According to DFT-PBEsol, rhombohedral Al8Pt6Si [R-3] has a K0 of 170 GPa.
At the rev-vdW-DF2 level, a freestanding sheet of monoclinic W4NbS10 [Cm] (2 layers) shows an average DOS within approximately ±0.2 eV of the Fermi level of 0.256 states/eV per atom.
At the DFT-r2SCAN level, the (100) facet of tetragonal Al2CaTe4 [P4/nbm] (8.0 Å film) shows a calculated band gap of 2.38 eV.
According to N12, a substitutional cobalt impurity at the silver site (4-fold site) in triclinic trisilver phosphate (Ag3PO4) [P-1] (1 in 12) (remark: doubtful: the moment doesn't fit the electron count, so bands are partly filled on this k-mesh) has a total spin magnetic moment of the cell of 2.348 Bohr magnetons and a max. atomic spin moment ms of 2.161 Bohr magnetons.
According to DFT-HSE06, the (11-20) facet of trigonal CoSrAsO6 [P312] (4.9 Å film) has a conduction band minimum below the vacuum level of 5.74 eV.
At the optB86b-vdW level, the (100) facet of tetragonal GaAgBaGe2 [I-4m2] (4.6 Å film) (remark: doubtful: it includes the strain energy of another functional's geometry) shows a surface energy of 0.83 J m⁻².
According to DFT-PBEsol, the (0001) facet of hexagonal Fe3As [P63/mmc] (10.5 Å film) has a magnetic moment per atom of 1.57 Bohr magnetons per atom.
At the DFT-PBEsol level, the (110) facet of orthorhombic Hf2ScCaN4 [Imma] (9.1 Å film) shows an average DOS within approximately ±0.2 eV of the Fermi level of 0.143 states/eV per atom.